HISS predicts that a neutral Ca vacancy (next to 2 Au and 5 Ga) in Ca4AuGa3 (Pmm2) (32-atom cell) has an electronic density of states near the Fermi level (within about 0.4 eV) of 0.502 states/eV per atom.